First-principles data

crystal  space group  case  method  calculated E_gap [eV]  lab value
ordered Hg0.4Zn0.6Se0.8Te0.2  R3m  at 2 GPa  GGA-PBEsol  0.0  -
Au3KNa2PSb  R3m  -  LDA  0.0  -
cubic GeTe  Fm-3m  -  PBEsol0  0.9  GeTe (amorphous): optical gap 0.5 eV (300 K, photon energy where absorption coefficient is 100 cm-1, optical absorption)
SnTe  Pnma  -  HSE  0.5  SnTe (Fm-3m): band gap 0.18 eV
ordered ZnSe0.5Te0.5  R3m  +3% biaxial strain in the (0001) plane  HSE  1.5  unstrained ZnSe0.5Te0.5 (alloy, F-43m): band gap 2.12 eV
TiCoAl  I4mm  -0.5% uniaxial strain along [001]  HISS  0.0  -
MoPt2-type Ni2V  -  -  GGA-PBEsol  0.0  -
Cd2SSeTeZn  C2  -  r²SCAN  1.0  -
ordered BeSiP1.5Sb0.5  C2  -  LDA  0.6  -
CaIn2O6Sn  R3  -  MS-PBEl  2.1  -
Sn2Cd3SSe4  Imm2  on the lattice of Zn2Cd3SSe4  r²SCAN  1.0  -
Re4S5Se3  P3m1  -  HISS  0.0  -
InMg6Sn  P4/mmm  -  HSE  0.0  -
Bi2Se3  R-3c  -  PBEsol+D3  0.6  Bi2Se3 (tetradymite, R-3m): band gap 0.27 eV (298 K)
MgNbCu4  F-43m  on the lattice of MgZrCu4  r²SCAN  0.0  -
V2O5  C2/m  on the lattice of Nb2O5  HSE  2.1  unstrained V2O5 (orthorhombic, Pmmn): optical gap 2.2 eV (single crystal, optical absorption edge)